Q: What does ωB97M-V//ωB97X-D3(BJ) give for gaseous AuI (name: gold monoiodide)?
A: The gold 6s content of the orbital containing the added electron in the relaxed negative ion is 61 %, the iodine 5p content of the orbital containing the added electron in the relaxed negative ion is 25 %, the proportion of the added electron's orbital lying outside the occupied shells of the free atoms at the optimized anion geometry is 9 % and the RMS radius of the excess-electron orbital in the relaxed anion is 2.4 Å.